Br2 I2 Li2 Zn1 (space group P1), +1% uniaxial strain along [010]; HSE06; lattice constant a: 5.931 Å; lattice constant b: 6.125 Å; lattice constant c: 7.391 Å; density: 3.654 g/cm³; mean distance to the nearest neighbour: 2.527 Å; shortest distance from Br to its first shell of neighbours: 2.456 Å
Au5 Cr1 (space group C2/m), +2% uniaxial strain along [001]; PET-OMat-S (machine-learned potential); volume: 18 Å³ per atom
bromoform (CHBr3) (space group P63), at 2 GPa; HSE06+D3; change in volume: -18.62 %
Cd2SnHg3Te6 (space group Cm), at 6 GPa; r2SCAN; volume: 26 Å³ per atom
Ga2 In2 O3 Te3 (space group Cm); rev-vdW-DF2; volume: 23 Å³ per atom
Ba1 La1 Na1 S3 (space group Cmcm); MACE-MPA-0 (machine-learned potential) (remark: without LO-TO splitting); highest zone-center phonon: 301 cm⁻¹
Al7 Pt5 Ru2 (space group Cmmm); r2SCAN; formation energy: -1.0 eV per atom
Cr1 N5 Nb3 Ti1 (space group Imm2); SCAN+rVV10; magnetic moment: 0.2 μB per atom
Mg4 Ni1 Sc5 (space group P4/mmm), -1% uniaxial strain along [001]; PBEsol; density of states within about 0.2 eV of the Fermi level: 1.024 states/eV per atom; energy relative to the unstrained cell: 0.320 meV/atom; uniaxial stress, positive in tension: -0.314 GPa
alpha-rhombohedral elemental boron, +2.4% biaxial strain in the (11-20) plane; LDA; theoretical smallest direct gap: 1.853 eV; vs lab value: B (amorphous): smallest direct gap 1.38 eV (film, from spectral dependence of imaginary permittivity, optical constants)
Cu1 Mn1 O3 Se1 Sr2 (space group P4/nmm); SOGGA; formation energy: -1.9 eV per atom
Hg1 Ir1 O4 (space group P2/m); HSE06 (remark: doubtful: the run may have ended in a false, metastable or unconverged electronic or spin state); theoretical band gap: 0.0 eV
Ta6WSi (space group Pm-3); HSE06; volume: 17 Å³ per atom
K₂TiBr₆ (potassium hexabromotitanate(IV)) (space group I4/m); PBEsol; elastic constant C33: 19.59 GPa; elastic constant C44: 4.83 GPa; median energy of the optical transitions: 4.295 eV; Poisson's ratio (Hill average): 0.335; longitudinal speed of sound in a polycrystal: 2.327 km/s; transverse speed of sound in a polycrystal: 1.160 km/s
Co1 Ni1 Pd2 (space group P6̄m2); r2SCAN; elastic constant C33: 318.9 GPa; elastic constant C44: 53.95 GPa; largest spin moment on one atom: 2.135 μB; Poisson's ratio (Hill average): 0.343; longitudinal speed of sound in a polycrystal: 5.128 km/s; transverse speed of sound in a polycrystal: 2.507 km/s
Cl6 Cs1 In1 Zn1 (space group P312); PBEsol+D3 (remark: without LO-TO splitting); highest zone-center phonon: 279 cm⁻¹
Ni1 O6 Se1 Sr1 (space group P312), on the lattice of SrNiTeO6; MACE-MPA-0+D3(BJ) (machine-learned potential); shear modulus (Hill average): 18.26 GPa; Young's modulus (Hill average): 34.73 GPa; elastic constant C11: 54.04 GPa; elastic constant C12: -46.40 GPa; elastic constant C13: 18.52 GPa; elastic constant C33: 96.59 GPa
Al5 Cu1 Mn4 (space group P4/mmm); PBEsol; magnetic moment: 0.9 μB per atom
Al5 As7 Ga3 P1 (space group Pm), on the lattice of In3Al5PAs7; LDA; hole mass (harmonic mean over directions): 0.118 m_e
C₃H₅Br₅NNb (space group Pna2₁); r²SCAN+rVV10; formation energy: -0.6 eV per atom
Al2 Co1 Ir1 (space group P4/mmm), +3% biaxial strain in the (001) plane; r2SCAN; strain normal to the (001) plane: -1.892 %
C1 Ge4 Si4 Sn1 (space group Cm), +1.5% biaxial strain in the (100) plane; r²SCANh+SOC; volume: 20 Å³ per atom
La2 Mg1 (space group I4/mmm), at 1.5 GPa; BEEF-vdW; volume: 32 Å³ per atom
Br5 In2 K3 (space group I4/mmm); MACE-MPA-0 (machine-learned potential); formation energy: -1.5 eV per atom
MgBe3SeTe3 (space group R3m); PET-MAD-S 1.6+D3(BJ) (machine-learned potential); elastic constant C44: 23.49 GPa; Poisson's ratio (Hill average): 0.266; longitudinal speed of sound in a polycrystal: 4.533 km/s; transverse speed of sound in a polycrystal: 2.560 km/s; elastic Debye temperature: 297.4 K
As1 Cu1 Eu1 (space group P6̄2m); PBEsol; density: 8.402 g/cm³; mean distance to the nearest neighbour: 2.740 Å; lattice constant a: 6.832 Å; lattice constant c: 4.260 Å; shortest distance from Cu to another atom: 2.666 Å
Ag2 Al1 In1 Sc4 (space group R3̄m); r2SCAN; formation energy: -0.4 eV per atom
Al1 Hf3 Ru4 (space group R3̄m); r2SCAN; lattice constant a: 4.491 Å; lattice constant c: 21.95 Å; density: 12.56 g/cm³; mean distance to the nearest neighbour: 2.691 Å
S2 Se4 Ti3 (space group P3m1); HSE06+D3(BJ); theoretical band gap: 0.0 eV
C11H7AuIN (space group P-1); HSE06+D3(BJ); theoretical band gap: 3.4 eV
Ba3 Bi4 Cu2 Mg2 (space group P3̄m1), -2% biaxial strain in the (0001) plane; r2SCAN; energy relative to the unstrained cell: 8.264 meV/atom; mean in-plane stress, positive in tension: -2.020 GPa
SnO₂ (tin(IV) oxide) (space group C2/m), on the lattice of PbO2; evGW0@PBEsol; theoretical smallest direct gap: 1.450 eV; vs lab value: unstrained SnO2 (rutile, P42/mnm): band gap 3.6 eV (single crystal)